[r2SCAN with spin-orbit coupling] Cd3PoSe2 [Imm2, orthorhombic]: valence-band-edge spin splitting calculated with r²SCAN = 0.000 meV, r2SCAN spin splitting at the conduction band minimum = 2 meV, r²SCAN conduction-band-edge Rashba constant = 0.40 eV Å, fraction of the CBM spin texture along a single axis (r2SCAN) = 86 %, overall single-axis fraction of the CBM spin texture (r2SCAN) = 86 %
[r2SCAN+D4] Hg2SbBr [Pmma, orthorhombic]: net magnetic moment μ = 0.00 μB per atom